{"formula": "w-Al₀.₇₅Sc₀.₂₅N with 6.25% O on the anion sublattice and 2.08% compensating vacancies on the cation sublattice", "case": "(0001) film, -3% biaxial strain, one Al₃₅Sc₁₂N₄₅O₃ SQS", "xc": "r²SCAN+rVV10", "remark": "the same calculation in HSE06 missed its lab check", "computed band gap (counting any defect levels) [eV]": 3.71}
{"formula": "perovskite BaTiO3 with 1 Ga for Ti and 1 Nb for Ti in 8 formula units", "case": "lowest arrangement found, stress-free, space group Cm", "xc": "DD-PBE0 on r²SCAN+rVV10 geometries", "remark": "not checked against measurements", "computed band gap [eV]": 3.47}
{"formula": "cubic rocksalt (B1) GaN with 25% scandium substitution on the cation sublattice", "case": "zero external stress, random alloy modelled by one Ga₃₆Sc₁₂N₄₈ SQS", "xc": "DFT (LDA)", "remark": "the same calculation in HSE06 missed its lab check", "computed band gap (counting any defect levels) [eV]": 1.54}
{"formula": "Ba-substituted polar orthorhombic HfO₂ with Ba on 3.12% of cation sites and 1.56% of the O sites vacant to compensate it", "case": "(111) film, +1% biaxial strain, one Hf₃₁BaO₆₃ SQS", "xc": "HSE06 on r²SCAN+rVV10 geometries", "remark": "not checked against measurements", "computed band gap (counting any defect levels) [eV]": 5.59}